Calculated properties

1. AuAg4 (No. 139): r²SCAN density of states within about 0.2 eV of the Fermi level 0.238 states/eV per atom
2. L12 AuCu3 (311), d_slab = 5.6 Å: HSE06 (remark: doubtful) density of states within about 0.2 eV of the Fermi level 0.286 states/eV per atom